First-principles data

r2SCAN+U shifted to the HSE06 gap run on Zn2VO4 [Imma] finished: refractive index at 589 nm (along a) = 2.23, refractive index at 589 nm (along b) = 2.13, refractive index at 589 nm (along c) = 2.43
r2SCAN run on tetragonal HfTiAg4 [No. 123] finished: sizes of spin moments (with spin-orbit coupling, Hf) = 0.29 μB, sizes of spin moments (with spin-orbit coupling, Ti) = 0.81 μB, net spin moment (with spin-orbit coupling) = 0.41 μB per formula unit